{"formula": "clean (10-10)-oriented GaN surface", "case": "C atom (bonded to H, 2 C and Ru; C-C 1.42 to 1.43 Å, C-Ru 2.13 Å; one of 7 alike) of intact adsorbed RuCp2, surface concentration Γ = 1.01 nm⁻²", "xc": "HSE06 ΔSCF on r²SCAN+rVV10 geometries", "remark": "not checked against measurements; partly dissociated, with a bond stretched by over 18%", "core-level C 1s binding-energy shift (relative to C bonded to H, 2 C and Ru in gaseous RuCp2) [eV]": -0.38}
{"formula": "wurtzite zinc oxide", "sg": "P6_3mc", "case": "Li substituting for Zn, charge -1, C3v symmetry, atom: the defect's Li, with 4 O as neighbours", "xc": "r²SCAN", "Einstein wavenumber ν̃_E in the stiffest direction with the remaining atoms held fixed [cm-1]": 441, "Einstein wavenumber along the intermediate principal axis (all other atoms fixed) [cm-1]": 437, "lowest vibrational wavenumber from the single-atom partial Hessian (all other atoms frozen) [cm-1]": 424}
{"formula": "amorphous gallium zinc oxide with an atomic Ga:Zn ratio of 1:2", "case": "O atom (neighbours Ga at 1.87 Å (which has 4 O), Zn at 1.89 Å (3 O), Zn at 1.92 Å (3 O); 2.69 Å from the defect) at an O vacancy holding one H (charge +1; as H on metal; the missing O was bonded to 1 Ga and 2 Zn; nearest metals Ga at 1.8 Å, Zn at 1.9 Å, Zn at 2.4 Å, Zn at 3.3 Å and Zn at 3.4 Å)", "xc": "r²SCAN", "remark": "not checked against measurements; a learned potential made the glass; without the cell's charged background, about 0.2 eV higher per unit of positive charge; with the core hole its sign may differ", "O 1s BE shift (initial state only) vs. mean O BE of the defect-free film [eV]": 0.15, "defect-induced initial-state shift in the O 1s binding energy of the same atom [eV]": 0.64}
{"formula": "clean β-Si3N4(0001) slab", "case": "surface N atom (bonded to 2 Si, and to Ge of the adsorbate; 0.3 Å below the adsorbate-free surface's top heavy atom) beside reacted GeH4 (split into GeH3 (on N and Si) and H (on Si)), surface concentration Γ = 0.67 nm⁻²", "xc": "PBEsol ΔSCF on r²SCAN+rVV10 geometries", "remark": "its lab check passed, but had no case like this; the surface is metastable, as it has a lower form; other products may be lower", "EB(N 1s) (adsorbate-free surface E_vac = 0, calibrated to one experimental line) [eV]": 403.61, "N 1s relative binding energy (substrate line set to zero) [eV]": 0.80}
{"formula": "hydroxylated m-HfO2(001) at a bridging OH coverage of 7.6 nm⁻²", "case": "surface O atom (bonded to 2 Hf, and to Mo of the adsorbate; 0.1 Å below the adsorbate-free surface's top heavy atom; O-Hf 2.16 to 2.19 Å, O-adsorbate Mo 1.92 Å) beside the adsorbed product of the step O-H* + O-MoO2Cl* → (O)2MoO2* + HCl (earlier: MoO2Cl2 binds at O-H and loses Cl as HCl), surface concentration Γ = 0.95 nm⁻²", "xc": "r²SCAN on r²SCAN+rVV10 geometries", "remark": "the product may have lower forms", "ground-state q_Bader(O) [e]": -1.22, "Bader charge on O in the core-hole state, including the charge of the hole [e]": -0.76}
{"formula": "atomic nitrogen incorporated interstitially just below the (100)-oriented Rh surface", "case": "least strongly bound atom of the N adlayer (10.4 nm⁻², 6 per cell), lowest-energy site at a depth of 2.15 to 4.3 Å, other adatoms remaining on the surface", "xc": "r²SCAN+rVV10 on rescaled rev-vdW-DF2 geometries", "remark": "the same calculation in rev-vdW-DF2 missed its lab check on pure metals; reference state: metastable, as a structure with two adatoms bonded lies lower", "energy with respect to surface-adsorbed N [eV]": 0.36}
{"formula": "the aqueous cleavage of the Si-N bond of Si(CH2SiH3)(OH)2-NHSiH3 (a cluster model of SiCN) by H2F3⁻", "case": "3 further explicit waters, etchant at 1 mol/L, associative path", "xc": "ωB97M-V/SMD//B3LYP-D4", "remark": "this method missed its lab check; the change with temperature is unreliable; ωB97M-V's Si-N barriers are far below those from measured etch rates", "Gibbs energy of activation at 80 °C taken as the largest increase from the reactants or any preceding minimum [kJ/mol]": 66.0, "common logarithm of the transition-state theory (TST) rate per bond per second in 1 molar etchant at 80 °C": 3.1}
{"formula": "Cu(111)/double-layer graphene coincidence interface containing W", "case": "interfacial area of 0.66 nm² per solute, 12:13 surface-cell matching, rotated 16.1°, strains of -1.5% and -1.5% applied to the graphene", "xc": "r²SCAN+rVV10", "remark": "not checked against measurements; an idealized interface, with no sites tried inside the graphene", "free-surface segregation energy from a substitutional site in bulk Cu (negative if bound) (solute on the graphene fracture surface) [eV]": 5.62}
{"formula": "diamond (carbon)", "case": "substitutional Fe atom, charge +1, spin 1/2, about D2d symmetry, nucleus: C with 4 C at 1.51 to 1.55 Å, 2.54 Å from the atom with the most spin, mean of 4 alike", "xc": "HSE06", "¹³C hyperfine A-tensor eigenvalue closest to zero [MHz]": 16.7, "¹³C hyperfine tensor eigenvalue with the second-largest absolute value [MHz]": 16.7, "A(¹³C) principal value (largest in magnitude) [MHz]": 24.7, "core contribution to A_iso(¹³C) [MHz]": -1.58}
{"formula": "Ge(100)-(2×1), with one SH and one H on each dimer, and every SH on the same side of the row", "case": "Al atom (in C2H6Al; bonded to 2 C, and to 2 S of the surface) of the adsorbed product of the step S-H* + AlMe3 → S-AlMe2* + CH4, coverage 0.78 per nm²", "xc": "PBEsol ΔSCF on r²SCAN+rVV10 geometries", "remark": "not checked against measurements; the product may have lower forms", "EB(Al 2p3/2) − EB(Al 2p3/2, Al bonded to 3 C in gaseous AlMe3) [eV]": -1.62}
{"formula": "amorphous gallium zinc oxide with an atomic Ga:Zn ratio of 1:5", "case": "O atom (of a hydroxyl; neighbours Ga at 1.87 Å (which has 4 O), Zn at 2.16 Å (5 O); H at 0.971 Å; 0.97 Å from the defect) at interstitial H (charge -1; as a hydroxyl; nearest metals Ga at 2.3 Å, Zn at 2.6 Å, Zn at 2.7 Å, Ga at 2.7 Å and Ga at 3.4 Å)", "xc": "r²SCAN", "remark": "such values missed their lab check; a learned potential made the glass; metals trap two of the electrons, and in HSE06 such forms are almost never as stable as charge +1", "¹⁷O NMR quadrupolar coupling parameter C_Q [MHz]": -6.64, "asymmetry parameter η of the electric field gradient tensor": 0.50}
{"formula": "1L InTe (GaSe type) on polar 1L Ga2Se3 (α-In2Se3 type)", "case": "√3×√3 on 2×2 cells, rotated by 30°, the polar layer strained to fit, the polar layer's dipole towards GaSe-type InTe, which lies on its fourfold side", "xc": "optB86b-vdW", "remark": "not checked against measurements", "conduction band offset (GaSe-type InTe's edge minus the polar layer's) [eV]": -0.269, "conduction band edge of GaSe-type InTe relative to the vacuum below the polar layer [eV]": -5.285}